Compound  Symmetry  System  Method  Remark  Result
ordered Sr0.25Ca0.75O  Pm-3m  Ca self-interstitial (Ca_i), at the chemical potential limit most favorable to the defect  r²SCAN with HSE06 band edges  further charges may be stable  formation energy in the +2 charge state with the Fermi level at the valence band maximum -1.82 eV
TiSn7O16 (titanium tin oxide)  Immm  Sn-site Sb (Sb_Sn), 4j position, fractional coordinates 0.5, 0, 0.38, at the defect's most favourable allowed chemical potentials  r²SCAN with HSE06 band edges  further charges may be stable  formation energy in the 0 charge state with the Fermi level at the valence band maximum 0.17 eV